Formula	Case	Theory	Remark	Result
the reaction O2* → 2 O* on Rh(111) precovered with 1.9 (Cp) per nm²	1.57 nm² cell	r2SCAN+rVV10//rev-vdW-DF2	the same calculation in rev-vdW-DF2 missed its lab check on clean surfaces' barriers; the slab's lower magnetic state isn't used; the clean surface's value is doubtful; the clean surface's cell may differ in width	transition-state destabilisation relative to the clean surface, both energies referenced to the gas (positive = less stable) -0.25 eV
hydroxylated α-cristobalite SiO2(101) (single silanols, 4.9 OH/nm²)	surface O atom (bonded to H and Si, and to Mg of the adsorbate; 0.1 Å below the adsorbate-free surface's top heavy atom) beside the adsorbed product of the step Mg-O-H* + Hf(NMe2)4 → Mg-O-Hf(NMe2)3* + HNMe2 (earlier: MgCp2 binds at O-H and loses Cp as CpH, then H2O replaces the grafted group's Cp with OH, releasing CpH), surface coverage 0.61 nm⁻²	r2SCAN ΔSCF on r2SCAN+rVV10 geometries	its lab check passed, but had no case like this; the product may have lower forms	O 1s core ionization energy (relative to the vacuum level of the surface with no adsorbate, calibrated using one experimental peak) 539.59 eV; O 1s chemical shift referenced to the substrate's own O 1s line 1.62 eV; ΔBE_initial(O 1s) vs. substrate peak 1.30 eV; final-state contribution to the O 1s core-level shift relative to the substrate peak 0.32 eV
Pt in place of one Al atom 4.0 Å below the Al-terminated Al3Ti(110) surface	Pt relaxes off the site	BEEF-vdW on rescaled rev-vdW-DF2 geometries	the same calculation in rev-vdW-DF2 missed its lab check on pure metals	E_sub (Pt replacing Al, solid Pt and Al as references) 0.10 eV
surface reaction NH3_ads + O_ads → NH2_ads + OH_ads on Al-terminated Al3Ta(110)	-	harmonic transition-state theory on RPBE//rev-vdW-DF2	-	log10 k_fwd (s⁻¹ per site, unit coverages) at 200 °C 8.0; log10 k_fwd (s⁻¹ per site, unit coverages) at 300 °C 8.6; log10 k_fwd (s⁻¹ per site, unit coverages) at 400 °C 9.0; log₁₀(k_−1/s⁻¹), reverse step, per site with θ = 1 for each reacting adsorbate, T = 300 °C 6.8
amorphous Ga-Zn-O with Ga:Zn = 1:5	Zn atom (bonded to 4 O; to 3 O without the defect; 2.52 Å from the defect) at interstitial H (charge -1; as a hydroxyl; nearest metals Zn at 2.3 Å, Zn at 2.4 Å, Ga at 2.5 Å, Zn at 2.5 Å and Zn at 2.6 Å)	r2SCAN	not checked against measurements; a learned potential made the glass; it may ionize in a larger cell; metals trap two of the electrons, and in HSE06 such forms are almost never as stable as charge +1; includes a lasting rearrangement of the glass; without the cell's charged background, about 0.2 eV higher per unit of positive charge; with the core hole its sign may differ	initial-state Zn 1s core-level binding energy shift relative to the Zn average in the defect-free film 0.23 eV; initial-state Zn 1s core-level binding energy shift relative to the same atom in the defect-free structure -0.43 eV
interstitial Cr inside the layer in free-standing monolayer 2H-WSe2	-	rev-vdW-DF2	the same atoms are lower as another defect; such values missed their lab check	ε(2+/+) − Ev -0.25 eV; Ec − ε(2+/+) 1.85 eV; (+2/+1) transition level referenced to vacuum -5.57 eV; ε(+/0) − Ev 0.66 eV; Ec − ε(+/0) 0.94 eV; (+1/0) transition level referenced to vacuum -4.66 eV
Σ3 (112)[1-10] symmetric tilt grain boundary in CsCl-type RhAl	-	PBEsol	not checked against measurements	γGB 0.606 J m-2
Si-terminated IrSi(011) surface with one Si atom at 4.5 Å depth replaced by Zn	unit cell with b < a < c	rev-vdW-DF2	-	height of Zn relative to the top atomic plane of the clean surface -4.50 angstrom; displacement Δr of Zn from its nominal lattice site 0.12 angstrom; Zn–Ir NN distance 2.50 angstrom; Zn–Si NN distance 2.70 angstrom; Bader effective charge of Zn 0.41 e; maximum relaxation distance of any host atom 0.17 angstrom